Simulation summary

crystal	space group	case	method	remark	result	expt.
YCuOTe	#129	(102)-oriented surface	r²SCAN	-	ionization potential 3.7 eV	-
Cu₃Ga₄Se₈	#81	-	r2SCAN+rVV10	-	formation energy from the elements -0.6 eV/atom	-
Ag₂BeSiTe₄	#82	-	r²SCAN	-	mass per unit volume 5.64 g/cc; decomposition energy (negative if stable) -1 meV/atom; cohesive energy E_c 3.11 eV/atom	-
Nb₈FeSi₃	#89	-	r²SCAN	-	maximum local magnetic moment 1.80 Bohr magnetons; magnetization 0.00 T; abs(P(E_F)) 0.00 %; lowest energy among non-FM spin configurations, referenced to FM -10 meV per magnetic atom	-
TlNb₃O₈	#71	-	r²SCAN	-	average volume per atom 16 Å³ per atom	-
VPtAl	#216	-	HSE	-	calculated direct gap E_g^dir 0.88 eV; calculated band gap in the presence of spin-orbit coupling 0.62 eV	-
Ca5In2Te6	R-3m	-	r²SCAN	-	formation energy from the elements -1.5 eV/atom	-
Sb8Te3	R-3m	-	r2SCAN+D4	-	mass per unit volume 6.08 g/cc; decomposition energy (negative if stable) 32 meV/atom; electronic DOS g(E_F) 0.08 per eV per atom	-
NaSi13C12H9	P1	-	r²SCAN	-	decomposition energy (negative if stable) 48 meV/atom	-
BaO₂	#205	-	r2SCAN+rVV10	-	formation energy from the elements -2.0 eV/atom	BaO2 (I4/mmm): formation enthalpy -634 kJ/mol (298 K)
Li₄MgAs₂	#166	-	HSE06+D3	-	calculated E_gap 1.0 eV	-
Zr9Ta7N24	R3	-	r²SCAN	-	mass per unit volume 8.10 g/cc; cohesive energy E_c 7.08 eV/atom; electronic DOS g(E_F) 0.29 per eV per atom	-
Mg₂GaPN₄	#31	-	derived from a search for surface states (r2SCAN)	may differ on a face or cut of like energy	bulk bandgap retention at the surface with a semilocal functional 85 %	-
MnRh₂ZnSb	#129	(001)-oriented surface	RPBE	on (001), next to Mn	activation barrier E_a for O₂(ads) dissociation calculated with the RPBE functional 0.43 eV	-
Nb3S2	I4/mmm	-	r2SCAN+D4	-	average volume per atom 18 Å³ per atom	-
CuMn₂AlO₆	#73	-	r2SCAN+U	-	mass per unit volume 5.05 g/cc; decomposition energy (negative if stable) 39 meV/atom	-
Ho₂Ni₂Pb	#65	(061)-oriented surface, NM calculation	r²SCAN	-	work function Φ 3.8 eV	-
Cs2Na10Pt13Cu10	C2/m	-	r²SCAN	-	surface energy γ of the lowest-energy face in its most stable termination 0.02 J m-2	-
La₄SnO₄Cl₂	#139	-	r2SCAN+rVV10	-	magnetic moment 0.0 μB per atom	-
TeSeO₄	#46	-	r2SCAN+rVV10	-	mass per unit volume 4.94 g/cc; decomposition energy (negative if stable) -5 meV/atom; cohesive energy E_c 3.72 eV/atom	TeSeO4 (Cc): density 4.927 g/cm³ (X-ray diffraction)
Mg13Hg4Al12	I-43m	-	r²SCAN	-	B_0 56 GPa	-
BaPt₆₃	#225	-	r²SCAN	-	average volume per atom 16 Å³ per atom	-
Sr₅Ag₂Bi₅	#12	-	r2SCAN+rVV10	-	magnetic moment 0.0 μB per atom	-
MgTaNb₂	#67	-	r²SCAN	-	magnetic moment 0.0 μB per atom	-
K₂Pd₆Si	#225	(111)-oriented surface	r²SCAN	-	work function Φ 3.1 eV	-
BeV₂O₆	#142	-	r²SCAN	-	magnetic moment 0.0 μB per atom	-
HfMo6S14Cl12	R-3m	-	r2SCAN+D4	-	formation energy from the elements -1.1 eV/atom	-
LiSr₄SiS₄	#50	-	HSE	-	calculated direct gap E_g^dir 1.83 eV	-
HfPt₆Sn	#166	-	r²SCAN	-	mass per unit volume 18.79 g/cc; decomposition energy (negative if stable) 7 meV/atom; cohesive energy E_c 6.24 eV/atom; electronic DOS g(E_F) 0.22 per eV per atom	-
EuB₂O₄	#15	-	r²SCAN	-	mass per unit volume 4.94 g/cc; decomposition energy (negative if stable) 11 meV/atom; cohesive energy E_c 6.57 eV/atom	EuB2O4 (Pbcn): density 4.61 g/cm³
Cd₁₆PdTe₁₆	#160	-	r²SCAN	-	decomposition energy (negative if stable) 31 meV/atom	-
Na₂CuSbS₄	#121	-	r2SCAN+rVV10	-	calculated E_gap 0.9 eV	-